Calculated properties

Mg2HfTiO6 (I4/m); PBEsol; energy of formation: -2.90 eV per atom
TiW (Pm-3m); r2SCAN; energy of formation: 0.13 eV per atom
BVCSn (P3m1); PBE (remark: doubtful); energy of formation: 0.24 eV per atom
SnSi7C8 (R3m); revPBE (remark: doubtful: it includes the strain energy of another functional's geometry); energy of formation: -0.01 eV per atom
TaNbO5 (P2/m); PBE (remark: doubtful: it includes the strain energy of another functional's geometry); energy of formation: -2.76 eV per atom
Pd2Ge (P63/mmc); PBE; energy of formation: -0.39 eV per atom
In2BP3 (P3m1); LDA; energy of formation: 0.10 eV per atom
Zr8Al4CN3 (P-3m1); PET-OMat-S (machine-learned potential); energy of formation: -1.02 eV per atom
Ga2InAsSb2 (P3m1); PBEsol; energy of formation: -0.10 eV per atom
CoNiGe4 (R-3m); LDA; energy of formation: -0.26 eV per atom
Au4NBr (P-43m); LDA; energy of formation: 0.58 eV per atom
Cr3MoO12 (P4mm); PBE; energy of formation: -1.51 eV per atom